CuCdAlTe3 (Cm) | r²SCAN | powder SHG coefficient: 49.2 pm/V | maximum SHG coefficient d for parallel pump and harmonic polarizations: 78.7 pm/V | Miller coefficient: 0.121 pm/V
SnBeAsP (I2_12_12_1) | r²SCAN | powder SHG coefficient: 31.4 pm/V | maximum SHG coefficient d for parallel pump and harmonic polarizations: 42.8 pm/V | Miller coefficient: 0.035 pm/V
Zn2OS (I-42d) | r²SCAN | powder SHG coefficient: 2.51 pm/V | maximum SHG coefficient d for parallel pump and harmonic polarizations: 3.44 pm/V | Miller coefficient: 0.035 pm/V
AsSe2 (C2) | r²SCAN | powder SHG coefficient: 95.3 pm/V | maximum SHG coefficient d for parallel pump and harmonic polarizations: 227 pm/V | Miller coefficient: 0.129 pm/V
AlScMgO4 (R3m) | r²SCAN | powder SHG coefficient: 0.74 pm/V | maximum SHG coefficient d for parallel pump and harmonic polarizations: 0.98 pm/V | Miller coefficient: 0.053 pm/V
AlGaMgTe2Se2 (C2) | r²SCAN | powder SHG coefficient: 26.3 pm/V | maximum SHG coefficient d for parallel pump and harmonic polarizations: 39.3 pm/V | Miller coefficient: 0.177 pm/V
CdZnSe2 (I-42d) | r²SCAN | powder SHG coefficient: 23.3 pm/V | maximum SHG coefficient d for parallel pump and harmonic polarizations: 31.8 pm/V | Miller coefficient: 0.141 pm/V
Lu4Ba3O9 (R3) | r²SCAN | powder SHG coefficient: 1.34 pm/V | maximum SHG coefficient d for parallel pump and harmonic polarizations: 1.95 pm/V | Miller coefficient: 0.049 pm/V
Cu2GaBSe4 (I-4) | r²SCAN | powder SHG coefficient: 44.2 pm/V | maximum SHG coefficient d for parallel pump and harmonic polarizations: 60.3 pm/V | Miller coefficient: 0.086 pm/V
Mg2HgZnS4 (I-42m) | r²SCAN | powder SHG coefficient: 9.17 pm/V | maximum SHG coefficient d for parallel pump and harmonic polarizations: 12.5 pm/V | Miller coefficient: 0.135 pm/V
TiLaSbO6 (P312) | r²SCAN | powder SHG coefficient: 1.00 pm/V | maximum SHG coefficient d for parallel pump and harmonic polarizations: 1.44 pm/V | Miller coefficient: 0.029 pm/V
Sr2B2S5 (P1) | r²SCAN | powder SHG coefficient: 7.02 pm/V | maximum SHG coefficient d for parallel pump and harmonic polarizations: 13.6 pm/V | Miller coefficient: 0.276 pm/V